According to MS1, BaMnP (P4/nmm, tetragonal) has a theoretical bandgap energy of 0.00 eV.
At the DFT (r2SCAN) level, a Bi-on-Sn substitution (Bi$_{Sn}$) (next to 1 Ge and 3 Sn) in Sn$_5$Ge$_2$Si$_5$ (Pm, monoclinic) (1 of 10 replaced) shows a near-Fermi-level density of states (DOS, window half-width ≈ 0.4 eV) of 0.181 states/eV per atom.
At the BEEF-vdW level, a Se-on-Te substitution (Se$_{Te}$) (site 2 of 6) in BiSb$_2$GaTe$_6$ (P1, triclinic) (1 of 18 replaced) (remark: doubtful: the cells may differ in a second way, such as a distortion that only some of them made, so their differences needn't come from the stated change) shows a near-Fermi-level density of states (DOS, window half-width ≈ 0.4 eV) of 0.129 states/eV per atom.
According to DFT (PBEsol), Nb2O3 (R-3) has an E$_f$ of -2.49 eV atom⁻¹.